- lithium aluminum tetrafluoride (P21/c): r²SCAN+rVV10 (remark: without LO-TO splitting) ω_max(Γ) 718 cm⁻¹